Simulation summary

crystal & symmetry & case & method & remark & result \\
\hline
platinum (Pt) & No. 225 & free-standing [110] NW (diameter 1.95 nm), 55 atoms per unit cell & r2SCAN on rescaled PBEsol geometries & - & Fermi-level DOS per atom 1.82 states/(eV atom) \\
NiSi2 & Fm-3m & randomly placed Ge atoms on Si sites, 12.1 per 100 lattice sites, or 18% of the Si sites & GGA-PBEsol & - & Fermi-level DOS per atom 0.32 states/(eV atom) \\
scandium trialuminide (Al3Sc) & No. 221 & self-supporting film (orientation (110), thickness 1.3 nm), 9 atomic planes, top and bottom surfaces terminated by aluminum & PBEsol on rescaled r2SCAN geometries & - & Fermi-level DOS per atom 0.437 states/(eV atom) \\
niobium phosphide (NbP) & No. 109 & free-standing [110] NW (diameter 0.93 nm), wire stoichiometry Nb10P10, 20 atoms in the 1D unit cell & r²SCAN & partly reconstructed from the ideal cut; magnetic here, unlike the bulk, perhaps spuriously; functionals differ widely on its moments; another spin state competes & Fermi-level DOS per atom 0.621 states/(eV atom) \\
cobalt disilicide (CoSi2) & No. 225 & self-supporting film (orientation (100), thickness 1.77 nm), 13 atomic planes, top and bottom surfaces terminated by silicon & r²SCAN & - & Fermi-level DOS per atom 0.393 states/(eV atom) \\
tantalum carbide (TaC) & No. 225 & randomly distributed Ta vacancies, concentration 12% on the tantalum sublattice, 5.8 per 100 sites overall & r2SCAN on PBEsol geometries & some light atoms bonded to each other & Fermi-level DOS per atom 0.25 states/(eV atom) \\
molybdenum (Mo) & No. 229 & self-supporting film (orientation (111), thickness 0.73 nm), thickness: 8 atomic layers, adsorbate: F (ordered, top side only), coverage: 5.8 atoms/nm² & RPBE on rescaled r2SCAN geometries & - & DOS(EF) normalised by the number of atoms in the conductor 0.950 states/(eV atom) \\
niobium trialuminide (Al3Nb) & No. 139 & randomly distributed Al vacancies, 6.2 point defects per 100 sites of the D0₂₂ lattice, corresponding to 8% of the aluminum sites & LDA on PBEsol geometries & - & Fermi-level DOS per atom 0.50 states/(eV atom) \\